non-crystalline InGaZnO4, O atom (neighbours Ga at 1.83 Å (which has 4 O), Zn at 1.93 Å (3 O), Zn at 2.01 Å (4 O); 3.04 Å from the defect) at interstitial H (charge -1; as H on metal; nearest metals Zn at 1.7 Å, Zn at 1.7 Å, Ga at 2.8 Å, Zn at 3.4 Å and Ga at 3.5 Å); r2SCAN ΔSCF (remark: not checked against measurements; a learned potential made the glass; usually not the lowest form at this charge; includes a lasting rearrangement of the glass; without the cell's charged background, about 0.2 eV higher per unit of positive charge); core-electron binding energy shift ΔCEBE of O 1s from the O mean in the defect-free film -0.30 eV